formula; case; method; remark; Zn 2p3/2 core-level shift with respect to the substrate line [eV]
hydroxylated wurtzite ZnO(0001), with 5.6 bridging OH per nm²; "surface Zn atom (bonded to 4 O, and to I of the adsorbate; 1.1 Å below the adsorbate-free surface's top heavy atom) beside the adsorbed product of the step O-H* + SnI4 → O-SnI3* + HI, coverage 0.92 per nm²"; HSE06 ΔSCF on r2SCAN+rVV10 geometries; "its lab check passed, but had no case like this; the slab has an unscreened polarization field; the slab's own field lowers the top's lines by roughly 0.2 eV against the substrate's; the product may have lower forms"; 0.46